First-principles data

r2SCAN ΔSCF on r2SCAN+rVV10 geometries gives a surface Mo atom (bonded to 10 Mo, and to S of the adsorbate; level with the adsorbate-free surface's top heavy atom; one of 2 alike) beside intact adsorbed BuSH on adsorbate-free Mo(110) (0.89 nm⁻² coverage) (remark: its lab check passed, but had no case like this; at best metastable, as a reacted form is lower) a Mo 3d5/2 binding energy (referenced to the Fermi level, calibrated to one measured line) of 227.70 eV, a Mo 3d5/2 binding energy shift relative to the substrate peak of -0.19 eV, a Mo 3d5/2 initial-state shift vs. the substrate line of -0.09 eV and a final-state contribution to the Mo 3d5/2 core-level shift relative to the substrate peak of -0.10 eV.